Computed values

formula  system  method  remark  result
reaction iPr-amd* → CH3CH(CH3)NCCH3* + CH3CH(CH3)N* on Si-terminated CoSi2(111)  iPr-amd: N,N'-diisopropylacetamidinate  harmonic transition-state theory on RPBE//rev-vdW-DF2  -  200 °C forward rate constant, log10(k/s⁻¹) 3.8; 300 °C forward rate constant, log10(k/s⁻¹) 5.5; 400 °C forward rate constant, log10(k/s⁻¹) 6.7; lg(k<sub>rev</sub>/s⁻¹) at 300 °C, site-normalised, unit coverages 0.2
reaction Ir(acac)3* → Ir(CH3C(O)CC(CH3)O)(acac)2* + H* on Ir(111) precovered with 3.7 NH per nm²  1.61 nm² cell, acac: acetylacetonate  harmonic transition-state theory on rev-vdW-DF2  this method missed its lab check on clean surfaces' barriers; the layer rearranges into a higher form than its reference, and a lower one may exist; the search may have missed a lower arrangement of the layer; may be too fast, as any rise to the separated fragments isn't counted  200 °C forward rate constant, log10(k/s⁻¹) 5.6; 300 °C forward rate constant, log10(k/s⁻¹) 6.3; 400 °C forward rate constant, log10(k/s⁻¹) 6.8
splitting of surface-bound BO into adsorbed boron and oxygen atoms on Al-terminated Al<sub>3</sub>Ti(110)  -  harmonic transition-state theory on RPBE//rev-vdW-DF2  -  200 °C forward rate constant, log10(k/s⁻¹) -2.4; 300 °C forward rate constant, log10(k/s⁻¹) 0.3; 400 °C forward rate constant, log10(k/s⁻¹) 2.1
dissociation of adsorbed MoO(OH)Cl<sub>2</sub> into MoO<sub>2</sub>Cl<sub>2</sub>* and H* on Si-terminated t-MoSi<sub>2</sub>(112) (tetragonal)  -  harmonic transition-state theory on RPBE//rev-vdW-DF2  -  200 °C forward rate constant, log10(k/s⁻¹) 0.3; 300 °C forward rate constant, log10(k/s⁻¹) 2.6; 400 °C forward rate constant, log10(k/s⁻¹) 4.2; lg(k<sub>rev</sub>/s⁻¹) at 300 °C, site-normalised, unit coverages -1.1
the reaction RhH(PF3)4* → RhH(PF3)3* + PF3* on Si-terminated MnP-type RhSi(011) (axes b < a < c)  -  harmonic transition-state theory on rev-vdW-DF2  this method missed its lab check on barriers  200 °C forward rate constant, log10(k/s⁻¹) 6.7; 300 °C forward rate constant, log10(k/s⁻¹) 7.7; 400 °C forward rate constant, log10(k/s⁻¹) 8.4; lg(k<sub>rev</sub>/s⁻¹) at 300 °C, site-normalised, unit coverages -12.2; log10 of the reactive sticking coefficient at 300 °C -4.6
SiCl<sub>3</sub>F(ads) → SiCl<sub>2</sub>F(ads) + Cl(ads) on Si-terminated IrSi(011) (axes b < a < c)  -  harmonic transition-state theory on r2SCAN+rVV10//rev-vdW-DF2  the same calculation in rev-vdW-DF2 missed its lab check on barriers  200 °C forward rate constant, log10(k/s⁻¹) 4.8; 300 °C forward rate constant, log10(k/s⁻¹) 6.1; 400 °C forward rate constant, log10(k/s⁻¹) 7.0; lg(k<sub>rev</sub>/s⁻¹) at 300 °C, site-normalised, unit coverages -10.1; log10 of the reactive sticking coefficient at 300 °C -5.9
the reaction SiHF* → SiF* + H* on Mo(111)  -  harmonic transition-state theory on RPBE//rev-vdW-DF2  -  200 °C forward rate constant, log10(k/s⁻¹) 11.8; 300 °C forward rate constant, log10(k/s⁻¹) 12.1; 400 °C forward rate constant, log10(k/s⁻¹) 12.2; lg(k<sub>rev</sub>/s⁻¹) at 300 °C, site-normalised, unit coverages 7.3
splitting of surface-bound TiI4 into surface-bound TiI3 and one iodine adatom on the silicon/titanium-terminated (131) face of C54 TiSi2 (a-axis shortest, c-axis longest)  -  harmonic transition-state theory on r2SCAN+rVV10//rev-vdW-DF2  the same calculation in rev-vdW-DF2 missed its lab check on barriers; the saddle has no imaginary mode on a rigid slab; it probably has a faster way to split  200 °C forward rate constant, log10(k/s⁻¹) 12.1; 300 °C forward rate constant, log10(k/s⁻¹) 12.2; 400 °C forward rate constant, log10(k/s⁻¹) 12.2; lg(k<sub>rev</sub>/s⁻¹) at 300 °C, site-normalised, unit coverages 6.6; log10 of the reactive sticking coefficient at 300 °C 0.0
reaction Ni(dmap)* → Ni(CH3N(CH3)CH2C(CH3)O)* + H* on Ni/Si-terminated NiSi(111)  dmap: 1-dimethylamino-2-propoxide  harmonic transition-state theory on RPBE//rev-vdW-DF2  the barrier may be too low, as DFT didn't follow the whole path  200 °C forward rate constant, log10(k/s⁻¹) -6.0; 300 °C forward rate constant, log10(k/s⁻¹) -2.6; 400 °C forward rate constant, log10(k/s⁻¹) -0.2; lg(k<sub>rev</sub>/s⁻¹) at 300 °C, site-normalised, unit coverages 1.4
the reaction SiHCl* → SiH* + Cl* on Si-terminated TiSi(210) (axes b < c < a)  -  harmonic transition-state theory on r2SCAN+rVV10//rev-vdW-DF2  the same calculation in rev-vdW-DF2 missed its lab check on barriers  200 °C forward rate constant, log10(k/s⁻¹) 11.2; 300 °C forward rate constant, log10(k/s⁻¹) 11.4; 400 °C forward rate constant, log10(k/s⁻¹) 11.6; lg(k<sub>rev</sub>/s⁻¹) at 300 °C, site-normalised, unit coverages 11.4
the reaction Al(N(CH3)2)(Cp)* → Al(N(CH3)2)* + (Cp)* on Al/Rh-terminated RhAl(110)  -  harmonic transition-state theory on RPBE//rev-vdW-DF2  no saddle, and the path may rise further  200 °C forward rate constant, log10(k/s⁻¹) 11.4; 300 °C forward rate constant, log10(k/s⁻¹) 11.5; 400 °C forward rate constant, log10(k/s⁻¹) 11.6; lg(k<sub>rev</sub>/s⁻¹) at 300 °C, site-normalised, unit coverages 8.3
BH<sub>2</sub>* → BH* + H* on Co(0001)  -  harmonic transition-state theory on r2SCAN+rVV10//rev-vdW-DF2  the same calculation in rev-vdW-DF2 missed its lab check on barriers  200 °C forward rate constant, log10(k/s⁻¹) 11.7; 300 °C forward rate constant, log10(k/s⁻¹) 12.0; 400 °C forward rate constant, log10(k/s⁻¹) 12.3; lg(k<sub>rev</sub>/s⁻¹) at 300 °C, site-normalised, unit coverages 11.8
decomposition of surface-bound CCHCHC to 2 surface-bound CHC fragments on nitrogen/titanium-terminated TiN(100)  -  harmonic transition-state theory on rev-vdW-DF2  this method missed its lab check on barriers; a much lower path may exist  200 °C forward rate constant, log10(k/s⁻¹) -5.2; 300 °C forward rate constant, log10(k/s⁻¹) -1.5; 400 °C forward rate constant, log10(k/s⁻¹) 1.2; lg(k<sub>rev</sub>/s⁻¹) at 300 °C, site-normalised, unit coverages 3.8
CH<sub>2</sub>C(O)O* → CHC(O)O* + H* on Rh(211)  -  harmonic transition-state theory on optB88-vdW//rev-vdW-DF2  the same calculation in rev-vdW-DF2 missed its lab check on barriers  200 °C forward rate constant, log10(k/s⁻¹) 5.3; 300 °C forward rate constant, log10(k/s⁻¹) 6.7; 400 °C forward rate constant, log10(k/s⁻¹) 7.7; lg(k<sub>rev</sub>/s⁻¹) at 300 °C, site-normalised, unit coverages 6.8
Ru(10-11)-mediated dissociation RuO(Me-amd)_ad → Ru(Me-amd)_ad + O_ad  Me-amd: N,N'-dimethylacetamidinate  harmonic transition-state theory on r2SCAN+rVV10//rev-vdW-DF2  the same calculation in rev-vdW-DF2 missed its lab check on barriers  200 °C forward rate constant, log10(k/s⁻¹) 9.4; 300 °C forward rate constant, log10(k/s⁻¹) 10.0; 400 °C forward rate constant, log10(k/s⁻¹) 10.5; lg(k<sub>rev</sub>/s⁻¹) at 300 °C, site-normalised, unit coverages 9.6
CH<sub>2</sub>CHNH* → CH<sub>2</sub>CHN* + H* on Al/Ni-terminated NiAl(110)  -  harmonic transition-state theory on rev-vdW-DF2  this method missed its lab check on barriers  200 °C forward rate constant, log10(k/s⁻¹) 4.2; 300 °C forward rate constant, log10(k/s⁻¹) 6.1; 400 °C forward rate constant, log10(k/s⁻¹) 7.4; lg(k<sub>rev</sub>/s⁻¹) at 300 °C, site-normalised, unit coverages 3.7